DFT results

Calculations on the (101) ordered In0.75Al0.25Sb surface (No. 121) (outermost layer Sb, subsurface In, from the bulk band edges) with hybrid DFT (HSE06) yield an electron affinity of 3.86 eV.
Calculations on the (10-10) surface plane of caesium dithionate (Cs2S2O6) (No. 186) (outermost layer a half layer of Cs, subsurface O, from the bulk band edges) with hybrid DFT (HSE06) yield an electron affinity of -0.36 eV.